Computed values

| formula | symmetry | system | functional | remark | result | expt. |
|---|---|---|---|---|---|---|
| Si4C3Ge | No. 38 | uniaxial strain ε = -2% along [001] | DFT (PBEsol) | - | average DOS within approximately ±0.2 eV of the Fermi level 0.104 states/eV per atom; energy relative to the unstrained structure 3.133 meV/atom; uniaxial stress (+ tensile, − compressive) -3.627 GPa | - |
| NiPdPt2Si4 | No. 6 | ε_biax = +0.75% in the (001) plane | DFT (PBEsol) | - | average DOS within approximately ±0.2 eV of the Fermi level 0.254 states/eV per atom; energy relative to the unstrained structure 1.260 meV/atom; half-trace of the in-plane stress tensor (compression negative) 2.028 GPa | - |
| lanthanum tritelluride | No. 63 | uniaxial strain ε = -1% along [010] | DFT-LDA | - | average DOS within approximately ±0.2 eV of the Fermi level 0.276 states/eV per atom; energy relative to the unstrained structure 0.496 meV/atom; uniaxial stress (+ tensile, − compressive) -0.521 GPa | - |
| Nb2TaHfN4 | No. 10 | - | DFT-LDA | - | average DOS within approximately ±0.2 eV of the Fermi level 0.380 states/eV per atom | - |
| TiGe | No. 166 | keeping the PbGe lattice | rev-vdW-DF2 | - | average DOS within approximately ±0.2 eV of the Fermi level 1.279 states/eV per atom; mean Fermi velocity ⟨v_F⟩ 2.610 10⁵ m/s; spin polarization around the Fermi energy 30.64 %; maximum local spin moment 0.733 μB | - |
| FeGaAg2Te4 | No. 82 | keeping the Ag2GaAlTe4 lattice | DFT-LDA | - | average DOS within approximately ±0.2 eV of the Fermi level 0.671 states/eV per atom; spin polarization around the Fermi energy -14.16 %; maximum local spin moment 2.719 μB | - |
| CuCo | No. 187 | uniaxial strain ε = -1% along [11-20] | DFT (PBEsol) | - | average DOS within approximately ±0.2 eV of the Fermi level 1.030 states/eV per atom; mean Fermi velocity ⟨v_F⟩ 3.101 10⁵ m/s; spin polarization around the Fermi energy -65.56 %; maximum local spin moment 1.564 μB; energy relative to the unstrained structure 1.008 meV/atom; uniaxial stress (+ tensile, − compressive) -2.624 GPa | - |
| IrPt | Pm-3m | on the lattice of CoPt | DFT (PBEsol) | - | average DOS within approximately ±0.2 eV of the Fermi level 1.293 states/eV per atom; mean Fermi velocity ⟨v_F⟩ 3.971 10⁵ m/s; elastic stiffness constant C11 228.4 GPa; elastic stiffness constant C12 760.4 GPa; elastic stiffness constant C44 357.7 GPa | - |
| gallium monoselenide | No. 194 | ε_biax = +1% in the (11-20) plane | WC+SOC | - | average DOS within approximately ±0.2 eV of the Fermi level 0.307 states/eV per atom | - |
| Bi3Au | No. 123 | P = 2 GPa | DFT (PBEsol) | - | average DOS within approximately ±0.2 eV of the Fermi level 0.459 states/eV per atom; mean Fermi velocity ⟨v_F⟩ 11.04 10⁵ m/s | - |
| SnIn2Ag2 | No. 8 | ε_biax = -1% in the (100) plane | DFT (PBE) | doubtful: the k-mesh, or the interpolation on it, may be too coarse | average DOS within approximately ±0.2 eV of the Fermi level 0.391 states/eV per atom | - |
| FeNi | No. 12 | - | DFT (PBE) | - | average DOS within approximately ±0.2 eV of the Fermi level 0.863 states/eV per atom; mean Fermi velocity ⟨v_F⟩ 3.041 10⁵ m/s; spin polarization around the Fermi energy -63.12 %; maximum local spin moment 2.642 μB | Fe0.5Ni0.5 (alloy, Fm-3m): ordered moment 2.6 μB (for Fe, neutron diffraction and magnetometry) |
| GePb5 | I-4m2 | at 1 GPa | DFT (PBE) | - | average DOS within approximately ±0.2 eV of the Fermi level 0.243 states/eV per atom | - |
| Sb3AlAs4 | Pmm2 | on the lattice of In3AlAs4 | DFT-LDA | - | average DOS within approximately ±0.2 eV of the Fermi level 0.378 states/eV per atom | - |
| germanium(II) telluride | No. 225 | keeping the MnTe lattice | WC+SOC | doubtful | average DOS within approximately ±0.2 eV of the Fermi level 0.168 states/eV per atom | - |
| Sn3As2 | No. 224 | - | AM05+SOC | doubtful: the k-mesh, or the interpolation on it, may be too coarse | average DOS within approximately ±0.2 eV of the Fermi level 0.282 states/eV per atom | - |
| TaInS2 | P-6m2 | - | DFT (PBEsol) | - | average DOS within approximately ±0.2 eV of the Fermi level 0.312 states/eV per atom; mean Fermi velocity ⟨v_F⟩ 5.020 10⁵ m/s | - |
| titanium disulphide | No. 164 | - | DFT-LDA | - | average DOS within approximately ±0.2 eV of the Fermi level 0.208 states/eV per atom; mean Fermi velocity ⟨v_F⟩ 3.567 10⁵ m/s | - |
| SnPbLi2 | No. 123 | - | DFT (PBE) | doubtful: the k-mesh, or the interpolation on it, may be too coarse | average DOS within approximately ±0.2 eV of the Fermi level 0.402 states/eV per atom; mean Fermi velocity ⟨v_F⟩ 9.949 10⁵ m/s | - |
| h-Al2Ti | - | uniaxial strain ε = -1% along [010] | DFT (PBEsol) | - | average DOS within approximately ±0.2 eV of the Fermi level 0.449 states/eV per atom | - |
| MoWN2 | No. 25 | uniaxial strain ε = -2% along [100] | r2SCAN meta-GGA | doubtful: the average over energy may be far from the value at the Fermi level itself, and can even change the other way | average DOS within approximately ±0.2 eV of the Fermi level 0.502 states/eV per atom | - |
| NiCo3Fe2 | No. 156 | ε_biax = +1.5% in the (11-20) plane | DFT-LDA | - | average DOS within approximately ±0.2 eV of the Fermi level 1.202 states/eV per atom; spin polarization around the Fermi energy -63.04 %; maximum local spin moment 2.494 μB | - |
| NbScC2 | No. 166 | (11-20) biaxial strain, ε_∥ = -3%, ε_⊥ = 0 | DFT (PBEsol) | - | average DOS within approximately ±0.2 eV of the Fermi level 0.154 states/eV per atom; mean Fermi velocity ⟨v_F⟩ 5.290 10⁵ m/s; energy relative to the unstrained structure 41.17 meV/atom; half-trace of the in-plane stress tensor (compression negative) -20.25 GPa | - |
| ReVZr | No. 74 | - | DFT (PBEsol) | - | average DOS within approximately ±0.2 eV of the Fermi level 0.597 states/eV per atom | - |